formula; symmetry; method; result
LiMgAgSn; F-43m, #216; PBEsol; "elastic constant C44 46.66 GPa; Poisson's ratio (Hill average) 0.351"
ZrCO4; I41/amd; PET-OMAD-S (machine-learned potential); "elastic constant C44 130.6 GPa; Poisson's ratio (Hill average) 0.270; longitudinal speed of sound in a polycrystal 8.627 km/s; transverse speed of sound in a polycrystal 4.845 km/s; elastic Debye temperature 763.3 K"